First-principles data

Crystal; Symmetry; Functional; θ_D from the mean sound velocity [K]
Li4HfS4; I-42m; PBEsol+SOC; 260.2
Cd4HgS5; I-4; DFT (PBEsol); 205.5
CdHgZn4S6; P3m1; DFT (PBEsol); 273.2
SrAu; R-3m; hybrid DFT (HSE06); 116.9
GaAl3As2Sb2; Cm; PET-OMAD-S (machine-learned potential); 299.1
HfPt2Ag; I4/mmm; DFT (PBEsol); 299.1
Sr2Sc; R-3m; HISS; 147.0
TaAuPtNi; I-4m2; DFT (PBEsol); 299.2
InAlPSb; P2221; MACE-MPA-0 (machine-learned potential); 266.3
Rh2ZnAl; P4/mmm; DFT (PBEsol); 467.1
BaAg2; P6/mmm; hybrid DFT (HSE06); 161.8
Ba2CaAu; P4/mmm; hybrid DFT (HSE06); 135.9
Ga5SbAs4; I-4; DFT (PBEsol); 314.1
Cs2Li4BiSb; Pmm2; HSEsol+SOC; 165.2
LiFeCl4; I-4; DFT (PBEsol); 123.3
Co4HfTiSi4; Cmmm; DFT (PBEsol); 539.7
BaPtP2; P2/m; hybrid DFT (HSE06); 278.8
AgZr2Al; P4/mmm; DFT (r2SCAN); 317.2
MgCdZnSe3; R3m; DFT (PBEsol); 216.2
Cu2CdPbS2Se2; Fmm2; DFT (PBEsol); 207.8
CaLaAuIn; F-43m; DFT (PBEsol); 178.2
Al2B4N5Sb; R3; DFT (r2SCAN); 776.1
Ba4N2FCl; R-3m; DFT (PBEsol); 232.6
Sr2TiGeO6; Fm-3m; DFT (PBEsol); 673.2
GaAl2PAs2; Immm; DFT (PBEsol); 351.9
Pd3MgO6; Cmmm; DFT (PBEsol); 478.5
Ba2SbBr; R-3m; DFT (PBEsol); 157.6
NbMoCuAl5; Pmm2; DFT (PBEsol); 571.4
BaPb3Ga4O10; P1; DFT (r2SCAN); 279.4
RbAsTe2; R3m; DFT (PBEsol); 189.5
Al3P2As; Imm2; GFN1-xTB (tight binding); 423.8
TiTa3Si2; Fmm2; HSEsol; 466.4